Simulation summary

We ran RPBE on r²SCAN geometries on the N recoil in Si<sub>3</sub>N<sub>4</sub> (β-Si<sub>3</sub>N<sub>4</sub>, PKA off the threefold axes and bonded to 3 Si, 182-atom supercell, 0 K, recoil direction [-0.5 1 -0.5 -0.02], 62° from the direction to a bonded neighbor, impact parameter 0.0 Å with the N atom 4.8 Å ahead, single trajectory, PKA energy 29.7 eV) (remark: not checked against measurements) and found that its excess energy of the relaxed damaged cell over the undamaged cell is 9.44 eV.

When the Ge recoil in cubic ordered Si<sub>0.5</sub>Ge<sub>0.5</sub> (F-43m) (144-atom simulation box at 0 K, one trajectory at recoil energy 20.6 eV, 4 bonded Si neighbours, knock-on along [1 0.08 0.09] at 55° to the direction towards one of them, Si atom 4.4 Å forward along the recoil axis and 1.4 Å off it) is calculated with r2SCAN (remark: not checked against measurements), the excess energy of the relaxed damaged cell over the undamaged cell is 6.86 eV.

We ran HSE06 on r²SCAN geometries on the Ge recoil in cubic Ge (Fd-3m) (144-atom simulation box at 0 K, one trajectory at recoil energy 14.3 eV, 4 bonded Ge neighbours, knock-on along [-1 -0.32 -0.49] at 54° to the direction towards one of them, Ge atom 4.7 Å forward along the recoil axis and 0.6 Å off it) (remark: not checked against measurements) and found that its excess energy of the relaxed damaged cell over the undamaged cell is 6.20 eV.

We ran r²SCAN molecular dynamics on the C recoil in cubic SiC (F-43m) (4 Si nearest neighbours, 184-atom supercell at 0 K, initial velocity ~3° from [110] and 33° from the vector to one of those neighbours, aimed to pass 0.2 Å from the C atom 3.1 Å ahead) (remark: not checked against measurements) and found that its excess energy of the relaxed damaged cell over the undamaged cell following a recoil of 24.8 eV is 7.70 eV, its excess energy of the relaxed damaged cell over the undamaged cell following a recoil of 27.1 eV is 11.72 eV and its excess energy of the relaxed damaged cell over the undamaged cell following a recoil of 29.7 eV is 11.62 eV.

We ran r2SCAN on the N recoil in hexagonal AlN (P6<sub>3</sub>mc) (wurtzite (B4), 4-fold coordinated by Al, 192-atom box at 0 K, initial momentum tilted about 3° from [11-20] and 38° from the bond vector toward a neighbor, with the N atom 3.1 Å ahead lying 0.2 Å off the recoil axis, one simulation with 20.6 eV transferred to the struck atom) (remark: not checked against measurements) and found that its excess energy of the relaxed damaged cell over the undamaged cell is 9.28 eV.

We ran PBEsol on r²SCAN geometries on the O recoil in cubic MgO (Fm-3m) (184-atom simulation box at 0 K, one trajectory at recoil energy 42.8 eV, 6 bonded Mg neighbours, knock-on along [0.2 -0.44 1] at 26° to the direction towards one of them, Mg atom 4.6 Å forward along the recoil axis and 0.8 Å off it) (remark: not checked against measurements) and found that its excess energy of the relaxed damaged cell over the undamaged cell is 9.31 eV.

We ran RPBE on r²SCAN geometries on a recoiling C atom in C (Fd-3m) (bonded to 4 C, 184-atom cell at 0 K, kicked along [-1 -0.48 0.9], 16° from pointing at a bonded neighbour, on a line that passes 0.4 Å from the C atom 1.5 Å ahead, one trajectory after a recoil of 56.3 eV) (remark: not checked against measurements; run without spin, though a magnetic state lies lower) and found that its excess energy of the relaxed damaged cell over the undamaged cell is 16.12 eV.

We ran r2SCAN on the O recoil in HfO<sub>2</sub> (baddeleyite structure, monoclinic angle β = 99°, a < b < c, 0 K, cell size 192 atoms, knock-on atom 4-coordinated by hafnium, initial kinetic energy 24.8 eV, directed about 3° from [010] and 48° from one of its outward bond vectors, recoil axis offset 0.4 Å from the oxygen atom 2.7 Å ahead, single simulation) (remark: not checked against measurements) and found that its excess energy of the relaxed damaged cell over the undamaged cell is 4.92 eV.

When the Al recoil in Al<sub>2</sub>O<sub>3</sub> (corundum, CN = 6 (O), 190 atoms, 0 K, one run with E<sub>PKA</sub> = 56.3 eV, direction [1 -0.81 -0.19 -0.49], 39° off a PKA-to-ligand vector, impact parameter b = 0.7 Å to Al 3.1 Å ahead) is calculated with RPBE on r²SCAN geometries (remark: not checked against measurements), the excess energy of the relaxed damaged cell over the undamaged cell is 7.52 eV.

We ran r²SCAN molecular dynamics on the Si recoil in SiO<sub>2</sub> (α-quartz structure, bonded to 4 O, 180-atom cell at 0 K, kicked about 3° off the line of one of its bonds, away from that neighbour, 66° from pointing at a bonded neighbour, 68° from the c axis, on a line that passes 1.4 Å from the Si atom 4.7 Å ahead) (remark: not checked against measurements) and found that its excess energy of the relaxed damaged cell over the undamaged cell following a recoil of 39.1 eV is 7.46 eV and its excess energy of the relaxed damaged cell over the undamaged cell following a recoil of 42.8 eV is 16.11 eV.

When the As recoil in cubic GaAs (F-43m) (144-atom simulation box at 0 K, one trajectory at recoil energy 22.6 eV, 4 bonded Ga neighbours, knock-on along [-0.2 -1 -0.57] at 29° to the direction towards one of them, Ga atom 2.1 Å forward along the recoil axis and 1.2 Å off it) is calculated with HSE06 on r²SCAN geometries (remark: not checked against measurements), the excess energy of the relaxed damaged cell over the undamaged cell is 2.72 eV.

We ran r²SCAN molecular dynamics on the O recoil in Si<sub>2</sub>N<sub>2</sub>O (sinoite-type, a > b > c, coordinated by 2 Si, 200-atom cell, T = 0 K, initial velocity ~3° from directly away from one bonded atom, 29° from a bond vector toward a neighbor, 99° to c, aimed to miss the N atom 2.7 Å ahead by 0.5 Å) (remark: not checked against measurements) and found that its excess energy of the relaxed damaged cell over the undamaged cell following a recoil of 20.6 eV is 8.46 eV.